{"compound": "Ti3AuN", "space_group": "Pm-3m, No. 221", "system": "(001) biaxial strain, ε = +2%", "method": "HISS", "remark": "doubtful: the cells may be in different spin or electronic states, so their differences needn't come from the stated change", "lowest optical phonon at the zone centre (negative if imaginary) [cm⁻¹]": 133.8}
{"compound": "Mg2HfTiO6", "space_group": "R3, No. 146", "system": "-1.5% uniaxial strain parallel to [0001]", "method": "HSE06", "theoretical smallest direct gap [eV]": 5.522}
{"compound": "Al3PAsSb", "space_group": "C222_1, No. 20", "method": "PET-OMAD-S (machine-learned potential)", "shear modulus (Hill average) [GPa]": 35.31, "Young's modulus (Hill average) [GPa]": 89.75, "Poisson's ratio (Hill average)": 0.271, "Vickers hardness (empirical estimate) [GPa]": 5.332, "longitudinal speed of sound in a polycrystal [km/s]": 5.599, "transverse speed of sound in a polycrystal [km/s]": 3.139}
{"compound": "ZnHg4Te5", "space_group": "R3m", "method": "PET-MAD-S 1.6 (machine-learned potential)", "mean lattice thermal conductivity at 300 K [W/(m K)]": 0.979, "lattice thermal conductivity across the c axis at 300 K [W/(m K)]": 1.046, "mean lattice thermal conductivity at 300 K with a single isotope of each element [W/(m K)]": 0.983}
{"compound": "HfSeTe", "space_group": "P3m1, No. 156", "method": "rVV10", "lowest optical phonon at the zone centre (negative if imaginary) [cm⁻¹]": 80.27}
{"compound": "chalcopyrite zinc silicon diarsenide", "measured": "band gap = 1.7 eV (chalcopyrite, 298 K)", "method": "evGW0@r2SCAN", "theoretical band gap [eV]": 1.69}
{"compound": "MgZr3N", "space_group": "Pm-3m", "method": "r2SCAN", "formation energy [eV per atom]": -0.83}
{"compound": "Au2Cu3", "space_group": "I4/mmm, No. 139", "system": "external pressure of 3 GPa", "method": "optB88-vdW", "density of states within about 0.2 eV of the Fermi level [states/eV per atom]": 0.287}
{"compound": "SnGe5C2", "space_group": "Cmm2", "system": "at 4 GPa", "method": "PBEsol", "remark": "doubtful: the cell's symmetry or starting geometry may have kept it from a lower structure", "density of states within about 0.2 eV of the Fermi level [states/eV per atom]": 0.217}
{"compound": "Sc2ZrGaO", "space_group": "P4/mmm, No. 123", "method": "r2SCAN", "volume [Å³ per atom]": 16.6}
{"compound": "Y3LuCo4", "space_group": "Cm, No. 8", "system": "external pressure of 7.5 GPa", "method": "HSEsol", "remark": "doubtful: it relaxed to a cell whose proportions differ from the given one's by over 8%", "volume [Å³ per atom]": 17.4}
{"compound": "NiAs-type niobium(II) sulfide", "space_group": "P6_3/mmc, No. 194", "system": "-2% uniaxial strain parallel to [1-100]", "method": "r2SCAN+SOC", "density of states within about 0.2 eV of the Fermi level [states/eV per atom]": 0.636, "mean Fermi velocity [10⁵ m/s]": 5.431, "energy relative to the unstrained cell [meV/atom]": 3.243, "uniaxial stress, positive in tension [GPa]": -3.430}
{"compound": "InGa2AlN2As2", "space_group": "Cm, No. 8", "method": "SevenNet-0 (machine-learned potential)", "remark": "doubtful: it relaxed to a cell whose proportions differ from the given one's by over 8%", "lowest optical phonon at the zone centre (negative if imaginary) [cm⁻¹]": 50.93}
{"compound": "K2Pb2S3", "space_group": "C2/m, No. 12", "method": "r2SCAN+SOC", "volume [Å³ per atom]": 32.5}
{"compound": "Sc2ZrIn", "space_group": "P4/mmm, No. 123", "system": "(001) biaxial strain, ε = +2%", "method": "LDA", "remark": "without LO-TO splitting", "highest zone-center phonon frequency [cm⁻¹]": 221}
{"compound": "RbRhTe2", "space_group": "R-3m, No. 166", "system": "keeping the KRhTe2 lattice", "method": "HSE06", "theoretical smallest direct gap [eV]": 1.268}